First-principles data

crystal; symmetry; method; formation enthalpy [eV per atom]
β″-Al3Mg; -; DFT (r2SCAN); 0.01
BiCs3O4; Pnma; r2SCAN+rVV10; -1.44
Zn2SrSb2; P-3m1; r2SCAN+rVV10; -0.59
Li2In3; P4/nmm; DFT (r2SCAN); -0.28
LaBa2N2Cl; Pc; r2SCAN+rVV10; -1.61
Al2Li3; R-3m; DFT (r2SCAN); -0.19
TaBa2TlO6; C2/m; DFT (r2SCAN); -2.68
CuZr2S4; Fd-3m; DFT (r2SCAN); -1.55
MgCaLi; Imma; DFT (PBEsol); -0.08
GaO; Cmc21; r2SCAN+rVV10; -1.77
Be2MgCl6; C2/c; r2SCAN+rVV10; -1.81
NaGaSe2; I-42d; r2SCAN+rVV10; -1.00